m-zirconia, As_{O} defect, O site with 3 Zr ligands, mean bond length 2.09 Å, net spin moment 1 μB when the charge is +2 and 0 μB when it is +1 by HISS (remark: it has rearranged away from the named sites; one charge is never the lowest (negative U); other motions may carry the capture; the host also self-traps holes; such barriers missed their lab check, and real ones can be far lower) → hole capture barrier from Marcus theory (initial charge state +1) 1.16 eV
silicon-I, Bi_{Si}–Te_{Si} center, spin state with total moment 0 μB for defect charge +1 and 1 μB for defect charge 0 by HISS (remark: it has rearranged away from the named sites; depends on the cell's size; such barriers missed their lab check, and real ones can be far lower) → Marcus-theory energy barrier to electron capture, initial charge +1 0.01 eV
quartz (silica) (P3221), S_{O}–Sn_{Si} center, spin state with total moment 0 μB for defect charge +2 and 1 μB for defect charge +1, metastable form of the defect at charge +1 by r²SCAN (remark: it has rearranged away from the named sites; one charge is never the lowest (negative U); one vibration describes it poorly; such barriers missed their lab check, and real ones can be far lower) → Marcus-theory energy barrier to electron capture, initial charge +2 2.37 eV, classical hole trapping barrier from configuration-coordinate potential energy curves, defect charge +1 before capture 0.02 eV, hole capture barrier from Marcus theory (initial charge state +1) 0.03 eV
zinc-blende gallium arsenide (F-43m), Ir_{Ga} defect, spin state with total moment 1 μB for defect charge +1 and 2 μB for defect charge 0 by r²SCAN (remark: the spin is unsure; such barriers missed their lab check, and real ones can be far lower) → Marcus-theory energy barrier to electron capture, initial charge +1 0.37 eV, hole capture barrier from Marcus theory (initial charge state 0) 0.21 eV
m-hafnium oxide, H_{i}–O_{i} center, spin state with total moment 1 μB for defect charge -2 and 0 μB for defect charge -3, metastable form of the defect at charge -2 by r²SCAN (remark: one charge is never the lowest (negative U); the pair isn't bound at some charges; such barriers missed their lab check, and real ones can be far lower) → Marcus-theory energy barrier to electron capture, initial charge -2 0.11 eV
wurtzite gallium nitride, Li_{Ga}–F_{i} center, spin state with total moment 0 μB for defect charge +1 and 1 μB for defect charge 0 by HISS (remark: the same atoms are lower as another defect; the spin is unsure; may be a broken-symmetry spin state; the carrier's state changes on the way, so the curve is extrapolated; such barriers missed their lab check, and real ones can be far lower) → Marcus-theory energy barrier to electron capture, initial charge +1 1.44 eV